Calculated properties

When the tetragonal Fe₂Nd₂O₃Se₂ (100) surface (space group I4/mmm) (3.9 Å film) is calculated with PBEsol+DMFT, the largest screened d-shell local moment in the paramagnetic phase is 3.780 μ_B and the maximum instantaneous local moment of a d shell is 3.817 μ_B. We ran PBEsol+DMFT on the rhombohedral Ni₂Pt₂Co (112̄0) surface (space group R3m) (5.3 Å film) and found that its largest screened d-shell local moment in the paramagnetic phase is 1.663 μ_B, its maximum instantaneous local moment of a d shell is 1.916 μ_B and its QP mass enhancement is 3.297. We ran PBEsol+DMFT on tetragonal PdRh₆Cr (space group P4/mmm) and found that its largest screened d-shell local moment in the paramagnetic phase is 1.297 μ_B, its maximum instantaneous local moment of a d shell is 2.502 μ_B and its QP mass enhancement is 1.507. We ran PBEsol+DMFT on hexagonal PdCo (space group P6̄m2) and found that its largest screened d-shell local moment in the paramagnetic phase is 1.668 μ_B, its maximum instantaneous local moment of a d shell is 1.904 μ_B and its QP mass enhancement is 4.463. When Si substituting for Co (12-fold site) in Co4N (space group Pm-3m) (1 in 28) is calculated with PBEsol+DMFT, the largest screened d-shell local moment in the paramagnetic phase is 1.760 μ_B and the maximum instantaneous local moment of a d shell is 1.928 μ_B. When Na substituting for Cu in MgCu2O3 (space group Pmmn) (12.5% Na) is calculated with PBEsol+DMFT, the largest screened d-shell local moment in the paramagnetic phase is 0.820 μ_B and the maximum instantaneous local moment of a d shell is 0.984 μ_B. When HfTiIrAl8 (space group I4/mmm) is calculated with PBEsol+DMFT, the largest screened d-shell local moment in the paramagnetic phase is 0.188 μ_B, the maximum instantaneous local moment of a d shell is 1.663 μ_B and the QP mass enhancement is 1.070. When the (001) surface of ZnVO3 (space group Pnma) (5.0 Å film) is calculated with PBEsol+DMFT, the largest screened d-shell local moment in the paramagnetic phase is 1.013 μ_B and the maximum instantaneous local moment of a d shell is 1.592 μ_B. We ran PBEsol+DMFT on Cu incorporated on the Ru sublattice in hexagonal Ni₂CoRu (space group P6̄m2) (25% Cu) and found that its largest screened d-shell local moment in the paramagnetic phase is 1.058 μ_B and its maximum instantaneous local moment of a d shell is 1.700 μ_B. We ran PBEsol+DMFT on monoclinic Cu₂Ni₃Co₂ (space group Cm) and found that its largest screened d-shell local moment in the paramagnetic phase is 1.053 μ_B, its maximum instantaneous local moment of a d shell is 1.673 μ_B and its QP mass enhancement is 2.500. When N incorporated on the O sublattice (next to 2 Ir and 1 Ru) in orthorhombic IrRuO₄ (space group Cmmm) (1 in 16) is calculated with PBEsol+DMFT, the largest screened d-shell local moment in the paramagnetic phase is 0.385 μ_B and the maximum instantaneous local moment of a d shell is 1.522 μ_B. We ran PBEsol+DMFT on Na incorporated on the Nb sublattice in trigonal NbS (space group P3m1) (1 in 18) and found that its largest screened d-shell local moment in the paramagnetic phase is 0.113 μ_B and its maximum instantaneous local moment of a d shell is 1.722 μ_B. We ran PBEsol+DMFT on Sc3RuCoGa4 (space group P-6) and found that its largest screened d-shell local moment in the paramagnetic phase is 0.144 μ_B, its maximum instantaneous local moment of a d shell is 1.468 μ_B and its QP mass enhancement is 1.100. When rhombohedral NiFe₂Mn (space group R3̄m) is calculated with PBEsol+DMFT, the largest screened d-shell local moment in the paramagnetic phase is 0.817 μ_B, the maximum instantaneous local moment of a d shell is 2.121 μ_B and the QP mass enhancement is 1.967. We ran PBEsol+DMFT on monoclinic NbTa₃N₅ (space group Cm) and found that its largest screened d-shell local moment in the paramagnetic phase is 0.041 μ_B, its maximum instantaneous local moment of a d shell is 1.562 μ_B and its QP mass enhancement is 1.024. We ran PBEsol+DMFT on Ti4C3O (space group Cmmm) and found that its largest screened d-shell local moment in the paramagnetic phase is 0.068 μ_B and its maximum instantaneous local moment of a d shell is 1.501 μ_B.